[r²SCAN with half a core hole] InGaZnO4 in a low-density amorphous state at 4.75 g/cm³, O atom (neighbours Ga at 1.89 Å (which has 4 O), Ga at 1.90 Å (4 O), In at 2.15 Å (5 O)), quenched sample no. 2, free of defects, convolved with a 1 eV broadening function, energies calibrated on the observed peak of ZnO (remark: such values missed their lab check; a learned potential made the glass): O K-edge onset energy (σ = 0.25 Mb) = 532.04 eV, O K-edge XAS intensity-weighted average energy (IWAE, 528–548 eV) = 538.80 eV, location of the 1st of 3 maxima in the O K-edge absorption cross-section = 533.5 eV, O K-edge NEXAFS peak energy (2nd peak out of 3) = 536.2 eV, O K-edge XANES peak position (peak 3 of 3) = 538.4 eV
[LAK with a full core hole on r²SCAN geometries] amorphous InZnO_x (In/Zn = 1/3), O atom (neighbours Zn at 2.00 Å (which has 4 O), Zn at 2.02 Å (4 O), Zn at 2.13 Å (4 O), In at 2.16 Å (5 O)), quenched sample no. 1, free of defects, convolved with a 1 eV broadening function, energies calibrated on the observed peak of ZnO (remark: such values missed their lab check; a learned potential made the glass): O K-edge onset energy (σ = 0.25 Mb) = 531.91 eV, O K-edge XAS intensity-weighted average energy (IWAE, 528–548 eV) = 538.26 eV, location of the 1st of 3 maxima in the O K-edge absorption cross-section = 533.8 eV, O K-edge NEXAFS peak energy (2nd peak out of 3) = 535.6 eV, O K-edge XANES peak position (peak 3 of 3) = 537.7 eV
[r²SCAN with a full core hole] amorphous In-Ga-Zn oxide (In:Ga:Zn = 1:1:4), O atom (neighbours Zn at 1.96 Å (which has 4 O), Zn at 1.98 Å (4 O), Zn at 2.02 Å (4 O), Zn at 2.07 Å (5 O)), defect-free, quenched sample 4, 1 eV broadening, energy scale calibrated to ZnO's measured peak (remark: such values missed their lab check; a learned potential made the glass): O K-edge onset energy (σ = 0.25 Mb) = 531.93 eV, O K-edge XAS intensity-weighted average energy (IWAE, 528–548 eV) = 538.51 eV, location of the 1st of 4 maxima in the O K-edge absorption cross-section = 534.6 eV, O K-edge NEXAFS peak energy (2nd peak out of 4) = 538.0 eV, O K-edge XANES peak position (peak 3 of 4) = 540.9 eV, O K-edge XANES peak energy (peak 4 of 4) = 544.3 eV
[LAK with a full core hole on r²SCAN geometries] amorphous In-Ga-Zn oxide (In:Ga:Zn = 2:1:1), O atom (of a hydroxyl; neighbours Zn at 1.98 Å (which has 5 O), In at 2.06 Å (5 O); H at 0.985 Å; 0.98 Å from the defect) at interstitial H (charge +1; as a hydroxyl; nearest metals Zn at 2.5 Å, In at 2.5 Å, In at 2.6 Å, Ga at 2.7 Å and In at 3.1 Å), 1 eV broadening, energy scale calibrated to ZnO's measured peak (remark: such values missed their lab check; a learned potential made the glass): O K-edge onset energy (σ = 0.25 Mb) = 532.95 eV, O K-edge XAS intensity-weighted average energy (IWAE, 528–548 eV) = 539.59 eV, position of the only O K-edge absorption peak = 538.3 eV
[LAK with a full core hole on r²SCAN geometries] am-Ga2O3, O atom (neighbours Ga at 1.86 Å (which has 5 O), Ga at 1.88 Å (4 O), Ga at 1.90 Å (5 O)), defect-free quenched model 4 in its rearranged, lower-energy state, convolved with a 1 eV broadening function, energy axis calibrated on the observed ZnO peak (remark: such values missed their lab check; a learned potential made the glass): O K-edge onset energy (σ = 0.25 Mb) = 532.99 eV, O K-edge XAS intensity-weighted average energy (IWAE, 528–548 eV) = 539.15 eV, location of the 1st of 2 maxima in the O K-edge absorption cross-section = 537.0 eV, O K-edge NEXAFS peak energy (2nd peak out of 2) = 541.7 eV
[LAK with a full core hole on r²SCAN geometries] amorphous multicomponent oxide with In, Ga and Zn cations in a mole ratio of 3:1:2, mean spectrum of 32 random O atoms, non-defective, convolved with a 1 eV broadening function, energies calibrated using the peak observed for ZnO (remark: such values missed their lab check; a learned potential made the glass): O K-edge onset energy (σ = 0.25 Mb) = 531.63 eV, O K-edge XAS intensity-weighted average energy (IWAE, 528–548 eV) = 538.41 eV, position of the only O K-edge absorption peak = 533.9 eV
[r²SCAN with half a core hole] amorphous In-Ga-Zn oxide (In:Ga:Zn = 1:3:2), mean spectrum of 8 random O atoms, defect-free, quenched sample 1, 1 eV broadening, energy scale calibrated to ZnO's measured peak (remark: such values missed their lab check; a learned potential made the glass): O K-edge onset energy (σ = 0.25 Mb) = 532.08 eV, O K-edge XAS intensity-weighted average energy (IWAE, 528–548 eV) = 539.06 eV, location of the 1st of 2 maxima in the O K-edge absorption cross-section = 535.5 eV, O K-edge NEXAFS peak energy (2nd peak out of 2) = 539.7 eV